DFT results

Compound  Space group  System  Theory  Remark  Result
cubic Co6TaTi  #225  -  PBEsol  -  electronic DOS in a window of about ±0.2 eV centered on the Fermi energy 1.165 states/eV per atom; G_VRH 136.7 GPa; VRH-averaged elastic modulus E 348.4 GPa; elastic stiffness coefficient c11 374.4 GPa; elastic stiffness coefficient c12 198.6 GPa; elastic stiffness coefficient c44 183.8 GPa
MgRuIn  Amm2  -  PET-MAD-S 1.6 (machine-learned potential)  -  average volume per atom 17 Å³ per atom
monoclinic C2H4P4  #9  at 1.5 GPa  HSE06+D3  -  theoretical VBM–CBM gap 2.2 eV
triclinic Br6PdTe2  #2  -  SCAN+rVV10  -  theoretical VBM–CBM gap 1.2 eV
orthorhombic CaGa4YZn2  #38  -  r2SCAN  -  electronic DOS in a window of about ±0.2 eV centered on the Fermi energy 0.324 states/eV per atom
rhombohedral Br6TiTl  #148  -  LDA  doubtful: it includes the strain energy of another functional's geometry  formation energy per atom -1.2 eV per atom
3R-CNb2S2  -  +1.6% uniaxial strain along [11-20], other dimensions held  vdW-DF2  -  electronic DOS in a window of about ±0.2 eV centered on the Fermi energy 0.347 states/eV per atom
trigonal LiNaTe2Zn  #156  +3% biaxial strain in the (0001) plane, other dimensions held  HSE06  -  mean NN distance 2.812 angstrom; distance from lithium to the closest atom in its first coordination shell 2.764 angstrom; longest Li bond length in the first coordination shell 3.259 angstrom
rhombohedral AlCo3Ru3  #160  -3.6% uniaxial strain along [0001], other dimensions held  r2SCAN  not the ground state  net magnetic moment μ 1.1 Bohr magnetons per atom
Ca4LiSn2  R-3m  -  PBEsol  -  average volume per atom 30 Å³ per atom
triclinic Cl2GaI2Y  #2  -  r2SCAN  -  mh* (harmonic average over directions) 0.785 m_0
orthorhombic FeMnNi4Pt2  #25  -1.6% biaxial strain in the (001) plane  BEEF-vdW  -  net magnetic moment μ 1.2 Bohr magnetons per atom
monoclinic Bi4SSe7  #8  -1.6% uniaxial strain along [010]  r2SCAN+D3(BJ)  -  average volume per atom 27 Å³ per atom
triclinic C2F6Hg2O6S2  #2  at 1.5 GPa  HSE06+D3(BJ)  -  theoretical smallest valence-to-conduction band gap at the same k-point 5.009 eV
tetragonal HgPt2Sc  #123  -  r2SCAN  -  electronic DOS in a window of about ±0.2 eV centered on the Fermi energy 0.445 states/eV per atom; mean Fermi velocity ⟨vF⟩ 5.549 10⁵ m/s; νH 0.376; longitudinal sound velocity vl (polycrystalline) 3.837 km s⁻¹; isotropic aggregate VS 1.713 km s⁻¹; Debye temperature ΘD from the average sound velocity 222.1 K
rhombohedral O6P2PtSr  #166  -  r2SCAN  -  strong optical absorption onset E_onset at 10 μm⁻¹ 4.241 eV; spectral reflectance at 589 nm 14.75 %; real refractive index (589 nm) 2.195; absorption index k at 589 nm 0.301; real refractive index (193 nm) 1.873; absorption index k at 193 nm 0.947
monoclinic La4PSeTe2  #10  -  PBEsol  -  electronic DOS in a window of about ±0.2 eV centered on the Fermi energy 0.466 states/eV per atom; G_VRH 35.08 GPa; VRH-averaged elastic modulus E 89.87 GPa; νH 0.281; longitudinal sound velocity vl (polycrystalline) 4.230 km s⁻¹; isotropic aggregate VS 2.335 km s⁻¹
rhombohedral InNiSn  #160  -  PBEsol+DMFT  -  highest long-lived on-site d-electron moment in the paramagnetic (PM) phase 0.057 μ_B; maximum instantaneous local moment of a d shell 0.935 μ_B; mass enhancement m*/m 1.150
Cs5AuO2Te  P4/mmm  -  SevenNet-l3i5 (machine-learned potential)  -  G_VRH 5.70 GPa; VRH-averaged elastic modulus E 15.31 GPa; elastic stiffness coefficient c11 27.24 GPa; elastic stiffness coefficient c12 7.70 GPa; elastic stiffness coefficient c13 10.70 GPa; elastic stiffness coefficient c33 34.15 GPa
tetragonal AuPd6Pt  #123  -  r2SCAN  -  electronic DOS in a window of about ±0.2 eV centered on the Fermi energy 1.762 states/eV per atom; G_VRH 45.34 GPa; VRH-averaged elastic modulus E 126.1 GPa; elastic stiffness coefficient c11 221.4 GPa; elastic stiffness coefficient c12 178.7 GPa; elastic stiffness coefficient c13 173.7 GPa
tetragonal Br2I2K2Te  #136  -  r2SCAN  -  conduction-band effective mass 0.54 m_0
rhombohedral Mg5SSeTe3  #160  +2.4% uniaxial strain along [1-100]  r2SCAN  -  conduction-band effective mass 0.24 m_0
orthorhombic AlGaN2  #25  -  SOGGA11  doubtful: it includes the strain energy of another functional's geometry  formation energy per atom -0.8 eV per atom
tetragonal Al2MgSiZn  #107  +2% uniaxial strain along [110]  HSE06  -  electronic DOS in a window of about ±0.2 eV centered on the Fermi energy 0.274 states/eV per atom